DFT results

Q: What does r2SCAN+D3(BJ) give for HgBrI [Cmc2$_{1}$] (P = 4 GPa)?
A: The onset of strong absorption (10 per μm) is 2.352 eV, the reflectance at 589 nm is 27.26 %, the refractive index at 589 nm is 3.178, the extinction coefficient at 589 nm is 0.148, the refractive index at 193 nm is 2.333 and the extinction coefficient at 193 nm is 1.572.

Task: estimate the HSE result for SrSbAsO$_{6}$ [P312] ([1$\bar{1}$00], [0001] shear strain component = +1.5%).
Answer: onset of strong absorption (10 per μm) 5.903 eV, reflectance at 589 nm 7.962 %, refractive index at 589 nm 1.786, extinction coefficient at 589 nm 0.000, refractive index at 193 nm 2.150 and extinction coefficient at 193 nm 0.307

Q: What does HSE give for Al$_{2}$In$_{3}$P$_{3}$Sb$_{2}$ [Imm2]?
A: The onset of strong absorption (10 per μm) is 2.502 eV, the reflectance at 589 nm is 32.20 %, the refractive index at 589 nm is 3.610, the extinction coefficient at 589 nm is 0.211, the refractive index at 193 nm is 1.264 and the extinction coefficient at 193 nm is 2.478.

Task: estimate the GGA-PBEsol result for GeTiO3 [P4mm].
Answer: onset of strong absorption (10 per μm) 2.788 eV, reflectance at 589 nm 23.42 %, refractive index at 589 nm 2.876, extinction coefficient at 589 nm 0.000, refractive index at 193 nm 2.720 and extinction coefficient at 193 nm 2.163